Within r²SCAN, an In atom occupying a Zn lattice site (In$_{\mathrm{Zn}}$) in ordered Mg$_{0.25}$Zn$_{0.75}$Se [P$\bar{4}$3m] (chemically ordered alloy) (remark: this charge state isn't settled) is found to have a shortest In–Se bond length, q = 0 of 2.75 Å and a displacement of In from the lattice site in charge state 0 of 0.04 Å.